## PtMn₂Cr (Fm-3m, no. 225), same cell size and shape as CrMn₂Co
r²SCAN results
remark: doubtful
bulk modulus B0: 192 GPa

## RbCsBr₂I₄ (R-3m, no. 166)
r²SCAN results
bulk modulus B0: 9 GPa

## MoW3S7Te (P3m1)
GFN1-xTB (tight binding) results
remark: doubtful: it relaxed to a cell whose proportions differ from the given one's by over 8%
bulk modulus B0: 66 GPa

## Bi₄HgMgCa₂ (I-4m2, no. 119)
MACE-MPA-0 (machine-learned potential) results
bulk modulus B0: 35 GPa